First-principles data

compound	space group	case	functional	remark	result
B4BiN4	#166	-	r²SCAN+rVV10	-	cell volume per atom 13.9 Å3/atom
GeMg3P4Rb2	#21	-	HSE06	-	calculated E_g (direct) 2.02 eV
beta-AsLiSe2	-	(1 0 0)-oriented surface	r²SCAN+rVV10	may be polar	specific surface energy 0.29 J/m2
niobium germanide (Nb7Ge)	#123	without spin polarization	r2SCAN	-	ΔH_f -0.16 eV/atom
SrCaGe	Pnma	-	r2SCAN	-	D_calc 3.64 g/cm³; ΔE vs. competing phases -32 meV per atom; cohesive energy E_c 3.32 eV/atom
NbSe4	P4/mcc	(110) surface	r2SCAN	-	specific surface energy 0.03 J/m2
BeCN2	I-42d	(310) surface	r²SCAN+rVV10	-	specific surface energy 0.65 J/m2
AuAl5Si4	Pm	-	r2SCAN	-	ΔH_f 0.04 eV/atom
Fe3NS2	Cmc21	-	r2SCAN	-	modulus of rigidity 29 GPa; Young modulus 78 GPa
MgAu3Al5	Imm2	-	r2SCAN	-	D_calc 7.46 g/cm³; ΔE vs. competing phases 18 meV per atom; cohesive energy E_c 3.80 eV/atom; density of states at the Fermi level 0.32 per eV per atom
zinc nickel zirconium oxide (ZnNi2ZrO5)	#51	-	r²SCAN+U	-	calculated VBM–CBM gap 1.95 eV
Ca3TbAlTi3O12	Ia-3	-	B3LYP	4f levels left out	calculated E_g (direct) 6.04 eV; calculated fundamental gap including spin–orbit effects 5.96 eV
SbSiTe3	#148	-	SCAN	-	cell volume per atom 33.4 Å3/atom
manganese carbide (Mn7C)	#12	-	r2SCAN	-	D_calc 6.25 g/cm³; ΔE vs. competing phases 56 meV per atom; cohesive energy E_c 3.77 eV/atom; density of states at the Fermi level 0.61 per eV per atom
GdAlO2	Pmn21	-	r2SCAN	the magnetic order is undecided	net magnetic moment μ 0.17 Bohr magnetons per atom
Ru3Au5	P-3m1	-	r2SCAN	-	D_calc 16.67 g/cm³; ΔE vs. competing phases 49 meV per atom; cohesive energy E_c 4.45 eV/atom; density of states at the Fermi level 0.47 per eV per atom